Calculated properties

r2SCAN+rVV10 predicts that the (110) surface of tetragonal NiPtSi₂ in P4mm (9.2 Å thick layer) (remark: doubtful: the cells may differ in a second way, such as a distortion that only some of them made, so their differences needn't come from the stated change) has a density of states within about 0.2 eV of the Fermi level of 0.191 states/eV per atom.
DFT (LDA) predicts that the (010) surface of orthorhombic NiPdFe in Imm2 (7.0 Å thick layer) has a density of states within about 0.2 eV of the Fermi level of 1.176 states/eV per atom, a spin polarisation near the Fermi level of -71.97 % and a largest spin moment on one atom of 2.969 μB.
DFT-PBEsol gives the (112̄0) surface of trigonal PtPdTe₂ in P3̄m1 (4.2 Å thick layer) a density of states within about 0.2 eV of the Fermi level of 1.145 states/eV per atom.
DFT-PBEsol predicts that tetragonal LaLiSb₂ in P4/nmm (remark: doubtful) has a density of states within about 0.2 eV of the Fermi level of 0.239 states/eV per atom.
PBE+D3 predicts that a sheet of CuSnO2 in P4mm (1 layer) (remark: doubtful) has a density of states within about 0.2 eV of the Fermi level of 0.235 states/eV per atom.
optB88-vdW gives Ge (remark: doubtful) a density of states within about 0.2 eV of the Fermi level of 0.013 states/eV per atom.
PBE+rVV10L predicts that hexagonal Ti₂Hf in P6̄m2 has a density of states within about 0.2 eV of the Fermi level of 1.031 states/eV per atom.
DFT-PBE gives orthorhombic WTaN₂ in Imm2 a density of states within about 0.2 eV of the Fermi level of 0.367 states/eV per atom.
PBE+D3(BJ) predicts that an atomically thin sheet of orthorhombic MoNbS₄ in Pmma (2-layer slab) has a density of states within about 0.2 eV of the Fermi level of 0.505 states/eV per atom.
DFT-PBE gives the (010) surface of monoclinic InLa₆Mg in Cm (5.6 Å thick layer) a density of states within about 0.2 eV of the Fermi level of 1.758 states/eV per atom.
r2SCAN+rVV10 gives the (100) surface of tetragonal Ru₂ThGe₂ in I4/mmm (8.5 Å thick layer) a density of states within about 0.2 eV of the Fermi level of 0.647 states/eV per atom.
DFT (LDA) predicts that an atomically thin sheet of monoclinic SnVS₂Se₂ in Pm (2-layer slab) has a density of states within about 0.2 eV of the Fermi level of 0.506 states/eV per atom.
revPBE predicts that Cu3Au-type Ni₃Mn has a density of states within about 0.2 eV of the Fermi level of 0.949 states/eV per atom, a mean Fermi velocity of 2.787 10⁵ m/s, a spin polarisation near the Fermi level of -1.06 % and a largest spin moment on one atom of 3.220 μB. Experimentally, it has an ordered moment of 3.18 μB (for Mn, ordered alloy, average Mn moment).
PBEsol+SOC gives a film with its surfaces parallel to the (0001) planes of Zn (ca. 7 Å thick, outermost zinc exchanged for gallium) a density of states within about 0.2 eV of the Fermi level of 0.428 states/eV per atom.
DFT-PBE gives the (110) surface of tetragonal Ru₂NbTi in P4/mmm (8.6 Å thick layer) a density of states within about 0.2 eV of the Fermi level of 0.765 states/eV per atom.
WC gives CsCl-type AlSc a density of states within about 0.2 eV of the Fermi level of 0.402 states/eV per atom and a mean Fermi velocity of 4.413 10⁵ m/s.